Simulation summary

We ran r²SCAN on Mg2PaOsO8 [Cmmm] and found that its me* is 3.70 mₑ.
When La₂Ge₂Si [C2/m] is calculated with r²SCAN, the elastic stiffness constant C44 is 53.4 GPa, the elastic stiffness constant C55 is 30.6 GPa, the elastic stiffness constant C66 is 28.2 GPa, the elastic stiffness constant C15 is -11.4 GPa, the elastic stiffness constant C25 is 2.2 GPa and the elastic stiffness constant C35 is -5.3 GPa.